1. InHfSbO₆ [P-31c]: r²SCAN main component V_zz of the EFG tensor at O 8.75 ×10²¹ V/m², EFG asymmetry parameter η at the O site 0.73, O quadrupolar coupling constant C_Q (absolute value) 5.42 MHz, maximum oxygen nuclear quadrupole resonance (NQR) frequency 1.50 MHz